glassy Ge28As27Te26S19 | r²SCAN+rVV10 (remark: a learned potential made the glass; this method failed its lab check; its conductivities tend to be low) | κAF at 600 K 0.152 W/(m K)
glassy (ZrO2)0.802(La2O3)0.15(Ta2O5)0.048 | r²SCAN+rVV10 (remark: a learned potential made the glass; this method failed its lab check; its conductivities tend to be low) | κAF at 600 K 1.03 W/(m K)
glassy (La2O3)0.25(SrO)0.45(ZrO2)0.3 | r²SCAN+rVV10 (remark: a learned potential made the glass; this method failed its lab check; its conductivities tend to be low) | κAF at 100 K 0.426 W/(m K) | κAF at 150 K 0.553 W/(m K) | κAF at 200 K 0.635 W/(m K) | κAF at 250 K 0.689 W/(m K) | κAF at 400 K 0.766 W/(m K) | κAF at 500 K 0.787 W/(m K)
amorphous C43Si31H26 at 1.889 g/cm³ | r²SCAN+rVV10 (remark: a learned potential made the glass; this method failed its lab check; its conductivities tend to be low) | κAF at 100 K 0.311 W/(m K) | κAF at 150 K 0.469 W/(m K) | κAF at 200 K 0.582 W/(m K) | κAF at 250 K 0.661 W/(m K) | κAF at 400 K 0.791 W/(m K) | κAF at 500 K 0.831 W/(m K)
amorphous Bi13Al8Te79 oxide | r²SCAN+rVV10 (remark: a learned potential made the glass; this method failed its lab check; its conductivities tend to be low) | κAF at 100 K 0.292 W/(m K) | κAF at 150 K 0.373 W/(m K) | κAF at 200 K 0.430 W/(m K) | κAF at 250 K 0.472 W/(m K) | κAF at 400 K 0.539 W/(m K) | κAF at 500 K 0.561 W/(m K)
glassy C72H28 (at.%, mass density 2.044 g cm⁻³) | r²SCAN+rVV10 (remark: a learned potential made the glass; this method failed its lab check; its conductivities tend to be low) | κAF at 600 K 1.89 W/(m K)
glassy (Al2O3)0.333(SiO2)0.667 | r²SCAN+rVV10 (remark: a learned potential made the glass; this method failed its lab check; its conductivities tend to be low) | κAF at 600 K 1.23 W/(m K)
amorphous Zn47Si21Sn17W15 oxide | r²SCAN+rVV10 (remark: a learned potential made the glass; this method failed its lab check; its conductivities tend to be low) | κAF at 100 K 0.382 W/(m K) | κAF at 150 K 0.492 W/(m K) | κAF at 200 K 0.562 W/(m K) | κAF at 250 K 0.610 W/(m K) | κAF at 400 K 0.689 W/(m K) | κAF at 500 K 0.715 W/(m K)
glassy Ge9As47Te44 | r²SCAN+rVV10 (remark: a learned potential made the glass; this method failed its lab check; its conductivities tend to be low) | κAF at 100 K 0.125 W/(m K) | κAF at 150 K 0.131 W/(m K) | κAF at 200 K 0.133 W/(m K) | κAF at 250 K 0.134 W/(m K) | κAF at 400 K 0.135 W/(m K) | κAF at 500 K 0.136 W/(m K)
glassy As20Sb20Se60 (at.%) | r²SCAN+rVV10 (remark: a learned potential made the glass; this method failed its lab check; its conductivities tend to be low) | κAF at 100 K 0.145 W/(m K) | κAF at 150 K 0.154 W/(m K) | κAF at 200 K 0.158 W/(m K) | κAF at 250 K 0.159 W/(m K) | κAF at 400 K 0.162 W/(m K) | κAF at 500 K 0.162 W/(m K)
amorphous Sn67Ga19Zn14 oxide | r²SCAN+rVV10 (remark: a learned potential made the glass; this method failed its lab check; its conductivities tend to be low) | κAF at 600 K 0.967 W/(m K)
amorphous As34In6Se60 | r²SCAN+rVV10 (remark: a learned potential made the glass; this method failed its lab check; its conductivities tend to be low) | κAF at 100 K 0.134 W/(m K) | κAF at 150 K 0.143 W/(m K) | κAF at 200 K 0.146 W/(m K) | κAF at 250 K 0.148 W/(m K) | κAF at 400 K 0.150 W/(m K) | κAF at 500 K 0.151 W/(m K)
glassy (Ta2O5)0.212(TiO2)0.085(TeO2)0.703 | r²SCAN+rVV10 (remark: a learned potential made the glass; this method failed its lab check; its conductivities tend to be low) | κAF at 600 K 0.642 W/(m K)
amorphous Sb22Se78 | r²SCAN+rVV10 (remark: a learned potential made the glass; this method failed its lab check; its conductivities tend to be low) | κAF at 600 K 0.142 W/(m K)
amorphous Ge39Si17Se44 | r²SCAN+rVV10 (remark: a learned potential made the glass; this method failed its lab check; its conductivities tend to be low) | κAF at 600 K 0.206 W/(m K)
amorphous As30Ge26Te44 | r²SCAN+rVV10 (remark: a learned potential made the glass; this method failed its lab check; its conductivities tend to be low) | κAF at 100 K 0.132 W/(m K) | κAF at 150 K 0.138 W/(m K) | κAF at 200 K 0.141 W/(m K) | κAF at 250 K 0.142 W/(m K) | κAF at 400 K 0.143 W/(m K) | κAF at 500 K 0.144 W/(m K)
glassy (Ta2O5)0.611(Bi2O3)0.13(La2O3)0.111(ZrO2)0.148 | r²SCAN+rVV10 (remark: a learned potential made the glass; this method failed its lab check; its conductivities tend to be low) | κAF at 600 K 0.787 W/(m K)
amorphous Ti84Pb8W8 oxide | r²SCAN+rVV10 (remark: a learned potential made the glass; this method failed its lab check; its conductivities tend to be low) | κAF at 100 K 0.442 W/(m K) | κAF at 150 K 0.646 W/(m K) | κAF at 200 K 0.796 W/(m K) | κAF at 250 K 0.904 W/(m K) | κAF at 400 K 1.08 W/(m K) | κAF at 500 K 1.14 W/(m K)
glassy Hf0.54La0.46O1.018N0.501 | r²SCAN+rVV10 (remark: a learned potential made the glass; this method failed its lab check; its conductivities tend to be low) | κAF at 100 K 0.396 W/(m K) | κAF at 150 K 0.518 W/(m K) | κAF at 200 K 0.605 W/(m K) | κAF at 250 K 0.666 W/(m K) | κAF at 400 K 0.760 W/(m K) | κAF at 500 K 0.788 W/(m K)
amorphous Si55Y36Ca9 oxide | r²SCAN+rVV10 (remark: a learned potential made the glass; this method failed its lab check; its conductivities tend to be low) | κAF at 600 K 0.825 W/(m K)
glassy Si48Se52 | r²SCAN+rVV10 (remark: a learned potential made the glass; this method failed its lab check; its conductivities tend to be low) | κAF at 600 K 0.211 W/(m K)
glassy As29Te56Se15 | r²SCAN+rVV10 (remark: a learned potential made the glass; this method failed its lab check; its conductivities tend to be low) | κAF at 600 K 0.132 W/(m K)
glassy (SnO2)0.75(Ga2O3)0.131(Al2O3)0.119 | r²SCAN+rVV10 (remark: a learned potential made the glass; this method failed its lab check; its conductivities tend to be low) | κAF at 600 K 0.986 W/(m K)
amorphous Sb22Ge14Se64 | r²SCAN+rVV10 (remark: a learned potential made the glass; this method failed its lab check; its conductivities tend to be low) | κAF at 600 K 0.146 W/(m K)